Simulation summary

monoclinic Ga2O3, defect pair of Hf at the Ga position and Li at the Ga position, in its lowest form at each charge by DD-r2SCAN (remark: the supercell may bias an open shell's anisotropy; not checked against measurements) → lowest principal value of the elastic dipole (positive if it expands the crystal) (charge 0) 11.0 eV, middle principal value of the elastic dipole (positive if it expands the crystal) (charge 0) 13.2 eV, highest principal value of the elastic dipole (positive if it expands the crystal) (charge 0) 15.5 eV
orthorhombic TiSi2 (Fddd, #70), vacancy-mediated Rh diffusion, starting from Rh on Si's site and a vacancy of Si, whose lowest pair has Rh moved to Ti's site, axes a < b < c, rich limits set by the pure elements or spontaneous vacancies, ignoring other compounds by optB86b-vdW on r2SCAN geometries (remark: the same calculation in r2SCAN missed its lab check; diffusion in real samples may be far faster) → activation energy of diffusion with equilibrium vacancies (Ti-rich) 1.90 eV, activation energy of diffusion with equilibrium vacancies (Si-rich) 2.73 eV
α-quartz SiO2, defect pair of C at the Si position and Ge at the Si position, in its lowest form at each charge by DD-r2SCAN (remark: the supercell may bias an open shell's anisotropy; not checked against measurements) → slope of the formation energy with tensile biaxial strain in the (001) plane (charge +1, Fermi level at the valence band top) 66 meV/%, slope of the formation energy with tensile strain under uniaxial stress along [100] (charge +1, Fermi level at the valence band top, minimum over orientations) 2 meV/%, slope of the formation energy with tensile strain under uniaxial stress along [100] (charge +1, Fermi level at the valence band top, maximum over orientations) 73 meV/%
amorphous In-Zn mixed oxide with a molar In-to-Zn ratio of 2:1, In atom (neighbours O at 2.12, 2.13, 2.13 and 2.16 Å; H at 1.78 Å; nearest metal Zn at 3.03 Å; 1.78 Å from the defect) at an O vacancy holding one H (charge -1; as H on metal; the missing O was bonded to 3 In; nearest metals In at 1.9 Å, In at 2.0 Å, In at 2.7 Å, Zn at 3.0 Å and Zn at 3.1 Å) by r2SCAN (remark: such values missed their lab check, which had only other elements; a learned potential made the glass; it may ionize in a larger cell; metals trap two of the electrons, and in HSE06 such forms are almost never as stable as charge +1) → quadrupole coupling C_Q of ¹¹⁵In -155 MHz, field-gradient asymmetry η 0.65
θ-Al2O3 (C2/m, #12), defect pair of Si at the Al position and a missing O atom, charge 0, spin 1/2, on the Al site with 4 O at a mean 1.77 Å and the O site with 3 Al at a mean 1.79 Å, about C1 symmetry, nucleus: Al with 3 O at 1.81 to 1.87 Å and 1 Si at 2.45 Å, 2.99 Å from the atom with the most spin by DD-PBE0 on HSE06 geometries → quadrupole coupling eQVzz/h of ²⁷Al -7.41 MHz, net spin on the atom (in its Voronoi cell) 0.231 electrons
interstitial Ga near the interface of amorphous SiO2 on amorphous InGaZnO4 (model 2), 0.5 Å into the amorphous InGaZnO4 from interface 2, bonded to 5 O at charge +3, bonded to 1 In + 3 O at charge +1, Fermi level at the VBM of amorphous InGaZnO4, against α-Ga by r2SCAN (remark: one site in one model; includes a wider rearrangement of the stack; not converged with the cell's size; not checked against measurements) → formation energy (charge +1) -1.66 eV
reaction Ru(CH2CHCHCH2)(PhEt)* → Ru(PhEt)* + CH2CHCHCH2* on Ru(0001) precovered with 3.8 NH per nm², 1.59 nm² cell, PhEt: ethylbenzene by harmonic transition-state theory on rev-vdW-DF2 (remark: this method missed its lab check on clean surfaces' barriers; a bond is so stretched that an adsorbate may be little more than its pieces; the barrier may be far too high, as the path may not begin at the reactant's lowest pose; DFT didn't follow the whole path; may be too fast, as any rise to the separated fragments isn't counted) → log10 of the forward rate constant in s⁻¹ (200 °C) 3.4, log10 of the forward rate constant in s⁻¹ (300 °C) 5.0, log10 of the forward rate constant in s⁻¹ (400 °C) 6.1
baddeleyite-type HfO2, defect pair of Mg at the Hf position and a Li interstitial, charge 0, spin 1/2, about C1 symmetry, nucleus: Mg with 6 O at 2.01 to 2.27 Å and 1 Li at 2.35 Å, part of the defect, 2.26 Å from the atom with the most spin by DD-PBE0 on HSE06 geometries (remark: this charge is never the stable one) → quadrupole coupling eQVzz/h of ²⁵Mg 6.89 MHz, net spin on the atom (in its Voronoi cell) -0.004 electrons